Simulation summary

compound; system; method; remark; spacing between cation layers 1 and 2 (counted from the polarization's positive face) [Å]; spacing between cation layers 2 and 3 (counted from the polarization's positive face) [Å]; spacing between cation layers 3 and 4 (counted from the polarization's positive face) [Å]; spacing between cation layers 4 and 5 (counted from the polarization's positive face) [Å]; spacing between cation layers 5 and 6 (counted from the polarization's positive face) [Å]; spacing between cation layers 6 and 7 (counted from the polarization's positive face) [Å]
slab model of the orthorhombic Pca21 Hf0.5Zr0.5O2 (001) surface (free-standing, 8 cation layers); polar c axis, alternating Hf and Zr planes, 2 O per 26 Å² cell on each surface replaced by 2 F apiece, surfaces labeled by the as-cut polarization; r²SCAN+rVV10; "not checked against measurements; the film left that phase as it relaxed, and what it became depends on the search"; 2.820; 2.324; 2.830; 2.316; 2.830; 2.324